N<sub>2</sub>O<sub>6</sub>Zn (space group R-3) by DFT-r2SCAN => static k value 7.5
Au<sub>2</sub>F<sub>6</sub>Pd (space group P-1) by r2SCAN+rVV10 and r2SCAN => frequency of the strongest IR mode 495 1/cm, integrated molar absorption coefficient of the strongest IR band 951 km/mol, sum of IR intensities 2312 km/mol, max. polar LO freq. 616 1/cm
Np (space group Pnma) by PBEsol with spin–orbit coupling => electron-phonon coupling parameter λ<sub>ep</sub> 0.37, partial λ of the lowest three phonon branches relative to λ<sub>tot</sub> 16 %, superconducting transition temperature 0.12 K, superconducting critical temperature T<sub>c</sub> (anisotropic calculation) 0.15 K, critical temperature T<sub>c</sub> estimated with McMillan's equation 0.14 K, critical temperature T<sub>c</sub> estimated with the Allen–Dynes equation 0.14 K
As<sub>7</sub>Ga<sub>8</sub>P (space group F-43m) by DFT-r2SCAN => powder SHG coefficient 81.6 pm/V, maximum SHG coefficient d for parallel pump and harmonic polarizations 112 pm/V, real part of the refractive index 3.356, Miller's delta 0.076 pm/V [experiment: GaAs0.875P0.125 (alloy, F-43m): refractive index = 3.41 (polycrystal, at 1030 nm, 300 K, Se- or Te-doped, n~1e18 cm-3)]